According to HISS, C on Si's site near the interface of SiO2 on the polar faces of 4H-SiC (1.4 Å into the 4H-SiC from interface 2, the C face, (000-1), of 4H-SiC against SiO2, at a site bonded to 4 C) (remark: one site in one model; a metastable level in HSE06; includes a wider rearrangement of the stack; the same calculation in HSE06 missed its lab check) has a transition level above valence band of 4H-SiC (+2/+1) of 1.43 eV.